According to r2SCAN molecular dynamics, a recoiling N atom in BN in F-43m (bonded to 4 B, 184-atom cell at 0 K, kicked along [1 0.08 0.09], 55° from pointing at a bonded neighbour, on a line that passes 0.5 Å from the N atom 3.6 Å ahead) (remark: not checked against measurements) has a threshold displacement energy (for any lasting damage) of 28.4 eV and a threshold displacement energy (for a Frenkel pair, not necessarily of the struck atom) of 28.4 eV.
According to optB86b-vdW, the ML SnS2/ML In2Te3 vdW heterostructure (In2Te3 in the polar α-In2Se3 phase) (SnS2 (2×2) rotated 30° on the four-coordinate face of the polar monolayer (√3×√3), the latter strained to match and polarized toward the interface) (remark: not checked against measurements; rough, as the gap is nearly or fully closed) has an electrostatic potential step (vacuum above minus below) of 0.022 V.
At the PBE0-D3(BJ)//ωB97X-D3(BJ) level, the gas-phase dissociative ionization e⁻ + Ni(vtms)(CO)3 → Ni(CO)3⁺ + SiMe3(vinyl) + 2 e⁻ (vtms: vinyltrimethylsilane) (remark: not checked against measurements; the double hybrid and the other functionals disagree) shows a thermochemical threshold energy at 0 K of 8.65 eV.
At the RPBE on rescaled rev-vdW-DF2 geometries level, Rh in place of one N atom 2.1 Å below the TiN(100) surface (remark: the same calculation in rev-vdW-DF2 missed its lab check on pure metals) shows a substitution energy (Rh taken from solid Rh, N returned to gaseous NH3 minus 3/2 H2) of 5.14 eV and a segregation energy (from the like site 4.3 Å deep, negative if this site is favored) of -0.26 eV.
At the r2SCAN on r2SCAN+rVV10 geometries level, the reaction Mg-O + NH3 → Mg-NH2 + H-O of one molecule with one Mg-O bond in glassy CaMgSi2O6 (one 1.96 Å bond picked as representative, attacked Mg with 4 O and leaving O with 1 Si + 1 Mg + 1 Ca at 104°/127° to the bond) (remark: barely checked against measurements; a learned potential made the glass; other bonds change too; probably about 0.2 eV too low, to judge by coupled cluster on molecules; the search is unsure in glasses with a metal; includes the molecule's move from another atom, where it may react more easily; the attacked bond doesn't fully break) shows an activation barrier (from the molecule's lowest state beside the bond) of 1.70 eV.
According to binary-encounter-Bethe (BEB) theory on G0W0 levels//ωB97X-D3(BJ), gaseous HfEt(NMe2)3 (name: tris(dimethylamido)(ethyl)hafnium) (remark: not checked against measurements) has a total electron-impact ionization cross section at 70 eV of 38.2 Å², a total electron-impact ionization cross section at 100 eV of 36.9 Å², a total electron-impact ionization cross section at 200 eV of 29.0 Å², a total electron-impact ionization cross section at 500 eV of 16.9 Å² and a total electron-impact ionization cross section at 1000 eV of 10.2 Å².
According to DFT (r2SCAN), a Ga atom (bonded to 4 O; 2.79 Å from the defect) at an O vacancy holding two H (charge +2; as one H on metal and a hydroxyl; the missing O was bonded to 3 In and 1 Zn; nearest metals In at 2.1 Å, In at 2.3 Å, Zn at 2.3 Å, In at 2.6 Å and Ga at 3.3 Å) in amorphous mixed oxide of indium, gallium and zinc in the atomic proportions 4:1:1 (remark: such values missed their lab check; a learned potential made the glass) has a quadrupole coupling C_Q of ⁷¹Ga of -20.0 MHz and a field-gradient asymmetry η of 0.87.
According to DFT (r2SCAN), an O atom (bonded to 2 In and 2 Zn; 3.60 Å from the defect) at an O vacancy (charge +2; the missing O was bonded to 3 In and 1 Zn; nearest metals Zn at 2.1 Å, In at 2.2 Å, In at 2.4 Å, In at 2.6 Å and In at 3.5 Å) in amorphous mixed oxide of indium, gallium and zinc in the atomic proportions 2:1:3 (remark: not checked against measurements; a learned potential made the glass; includes a lasting rearrangement of the glass; without the cell's charged background, about 0.2 eV higher per unit of positive charge; with the core hole its sign may differ) has an initial-state O 1s binding-energy shift (relative to its element's mean in the defect-free film) of -0.02 eV and an initial-state O 1s binding-energy shift (relative to the same atom without the defect) of -0.24 eV.
According to transition-state theory on rev-vdW-DF2//r2SCAN+rVV10, the reaction O-GaEt2* + N2O → O-GaEt(OEt)* + N2 (oxidant's insertion; following O-H* + GaEt3 → O-GaEt2* + C2H6; the grafted Ga is bonded to one O and one OH of the surface) on α-cristobalite SiO2(101) with 4.9 single silanols per nm² (1.63 nm² cell) (remark: not checked against measurements) has a log10 of the rate of crossing the barrier in s⁻¹ (from the gas at 1 Torr, per free site, 100 °C) of -16.2, a log10 of the rate of crossing the barrier in s⁻¹ (from the gas at 1 Torr, per free site, 200 °C) of -12.1, a log10 of the rate of crossing the barrier in s⁻¹ (from the gas at 1 Torr, per free site, 300 °C) of -9.3, a log10 of the rate of crossing the barrier in s⁻¹ (from the gas at 1 Torr, per free site, 400 °C) of -7.4, a log10 of the rate constant of crossing the barrier in s⁻¹ (from the adsorbed state, 100 °C) of -8.9 and a log10 of the rate constant of crossing the barrier in s⁻¹ (from the adsorbed state, 200 °C) of -4.3.
At the r2SCAN+rVV10 level, the reaction In-O + NH3 → In-NH2 + H-O of one molecule with one In-O bond in glassy InGaZnO4 (at the bond giving the lowest saddle point located) (remark: barely checked against measurements; a learned potential made the glass; probably about 0.2 eV too low, to judge by coupled cluster on molecules; the search is unsure in glasses with a metal; includes the molecule's move from another atom, where it may react more easily) shows an activation barrier (from the molecule's lowest state beside the bond) of 0.42 eV.
At the r2SCAN + harmonic transition-state theory level, a regular Si-N bond near the nitrided SiO2/4H-SiC interface on the polar faces (1.6 Å into the amorphous SiO2 from interface 1, the Si face, (0001), of 4H-SiC against nitrided SiO2, total charge 0, reaction: Si-N + HF → Si-F + H-N) (remark: one path at one site in one model; may include a change elsewhere in the stack; only H's modes are counted; no tunnelling; not checked against measurements) shows a kinetic isotope effect on the forward rate, hydrogen over deuterium (at 125 °C) of 3.4, a kinetic isotope effect on the forward rate, hydrogen over deuterium (at 400 °C) of 2.3, a kinetic isotope effect on the reverse rate, hydrogen over deuterium (at 125 °C) of 3.9 and a kinetic isotope effect on the reverse rate, hydrogen over deuterium (at 400 °C) of 2.4.
At the HSE06 on r2SCAN geometries level, a Zn atom (bonded to 4 O; 2.85 Å from the defect) at interstitial H (charge -1; as a hydroxyl; nearest metals Ga at 2.5 Å, Ga at 2.7 Å, In at 2.7 Å, In at 2.7 Å and Zn at 2.8 Å) in amorphous mixed oxide of indium, gallium and zinc in the atomic proportions 1:4:1 (remark: such values missed their lab check; a learned potential made the glass; metals trap two of the electrons, and in HSE06 such forms are almost never as stable as charge +1; includes a lasting rearrangement of the glass) shows a quadrupole coupling C_Q of ⁶⁷Zn of 27.6 MHz.
According to RPBE on r2SCAN geometries, vacancy-mediated hafnium diffusion in Nb in Im-3m, no. 229 (substitutional on the Nb site, paired with V_Nb) (remark: not checked against measurements) has a migration barrier (in all three dimensions) of 0.60 eV, a top of the highest hop in which the guest moves (above the lowest guest-vacancy pair) of 0.39 eV and a solute-vacancy binding energy (positive if they attract) of 0.34 eV.
At the rev-vdW-DF2 level, the transition state for diffusion of B into the Al-terminated NiAl(100) surface (1.5 B atoms/nm², between its most stable site on the surface and that up to 2.15 Å deep) (remark: the saddle leads to a state with a displaced host atom) shows a largest displacement of a host atom of 1.50 Å and a strain energy of the host lattice of 1.72 eV.
According to r2SCAN+rVV10, RuO4 on rutile-phase SnO2(110) bearing 4.7 singly coordinated OH and 4.7 bridging OH per nm² (molecular adsorption, coverage 0.78 nm⁻²) has a net Bader charge on the adsorbate of -0.04 e and a vacuum level shift on adsorption of 0.07 eV.
According to rev-vdW-DF2, F2 adsorbed on the bare (111) facet of Ni (coverage 1.20 per nm², reacted: split into 2 × F (on Ni), 1 F-F bond opened) (remark: the same calculation in r2SCAN+rVV10 missed its lab check) has a reactive adsorption energy from the gas (negative if exothermic) of -5.81 eV.